{"formula": "rhombohedral SrAlGaB2O7", "sg": "#146", "case": "+1.5% (0001) biaxial strain", "xc": "DFT (PBEsol)", "min. optical phonon freq. at Γ (imag. as negative) [cm-1]": 31.10}
{"formula": "orthorhombic Sr2IrPdN2", "sg": "#47", "xc": "DFT (PBEsol)", "min. optical phonon freq. at Γ (imag. as negative) [cm-1]": 67.74, "total EPC strength λ": 0.101, "electron MFP at 300 K [nm]": 31.61}
{"formula": "ZrTa2MoSi2", "sg": "Cm", "xc": "MACE-MPA-0 (machine-learned potential)", "min. optical phonon freq. at Γ (imag. as negative) [cm-1]": 72.50}
{"formula": "RbKAuAs", "sg": "Amm2", "xc": "r2SCAN meta-GGA", "min. optical phonon freq. at Γ (imag. as negative) [cm-1]": 41.21}
{"formula": "orthorhombic Ti3MoIr2", "sg": "#65", "case": "+1% (001) biaxial strain", "xc": "r2SCAN meta-GGA", "min. optical phonon freq. at Γ (imag. as negative) [cm-1]": 109.7}
{"formula": "trigonal MoSeTe", "sg": "#164", "xc": "rVV10", "min. optical phonon freq. at Γ (imag. as negative) [cm-1]": 19.20}
{"formula": "trigonal W3MoS3Se5", "sg": "#156", "xc": "PET-MAD-S 1.6+D3(BJ) (machine-learned potential)", "min. optical phonon freq. at Γ (imag. as negative) [cm-1]": 12.91}
{"formula": "rhombohedral ZnLa2SiO6", "sg": "#148", "xc": "r2SCAN meta-GGA", "min. optical phonon freq. at Γ (imag. as negative) [cm-1]": 55.73, "ε∞ (isotropic average)": 4.543, "isotropically averaged refractive index n(λ → ∞)": 2.131, "refractive index difference ne − no": -0.033}